{"compound": "Fe2Be(112) surface", "space_group": "I4/mcm", "method": "r²SCAN", "E_vac − E_F [eV]": 4.34}
{"compound": "BaCu4As3", "space_group": "P4/mmm", "system": "(103) surface", "method": "r²SCAN", "E_vac − E_F [eV]": 3.76}
{"compound": "CaCuSi2", "space_group": "Cmcm", "system": "(111) surface", "method": "r²SCAN", "E_vac − E_F [eV]": 3.64}
{"compound": "ScTiN2(10-14) surface", "space_group": "R-3m", "method": "r²SCAN", "E_vac − E_F [eV]": 2.44}
{"compound": "B2 CoGa(110) surface", "method": "r²SCAN", "E_vac − E_F [eV]": 4.85}
{"compound": "Li3Cu4Al2(0001) surface", "space_group": "P-3m1", "method": "r²SCAN", "E_vac − E_F [eV]": 2.66}
{"compound": "HfNb2Mo(110) surface", "space_group": "Fm-3m", "method": "r²SCAN", "E_vac − E_F [eV]": 4.36}
{"compound": "SrAg4Si2(150) surface", "space_group": "Cmmm", "method": "r²SCAN", "E_vac − E_F [eV]": 3.72}
{"compound": "Sc6Se5(10-1) surface", "space_group": "C2/m", "method": "r²SCAN", "E_vac − E_F [eV]": 3.13}
{"compound": "Ti2Ge3(150) surface", "space_group": "Cmce", "method": "r²SCAN", "E_vac − E_F [eV]": 4.32}
{"compound": "Hf2NbIn(001) surface", "space_group": "Cmcm", "method": "r²SCAN+rVV10", "E_vac − E_F [eV]": 4.37}
{"compound": "Mo6Fe11C5(100) surface", "space_group": "C2/m", "method": "r²SCAN", "E_vac − E_F [eV]": 4.52}
{"compound": "Fe3InSn2", "space_group": "P6/mmm", "system": "(10-10) surface", "method": "r²SCAN", "E_vac − E_F [eV]": 4.42}
{"compound": "Na3Ag3Ga8", "space_group": "Immm", "system": "(130) surface", "method": "r²SCAN", "E_vac − E_F [eV]": 3.81}
{"compound": "ThMn6Ga2Sn4", "space_group": "P6/mmm", "system": "(10-11) surface", "method": "r²SCAN", "E_vac − E_F [eV]": 4.32}
{"compound": "Sc2Ge3", "space_group": "Immm", "system": "(011) surface", "method": "r²SCAN", "E_vac − E_F [eV]": 4.16}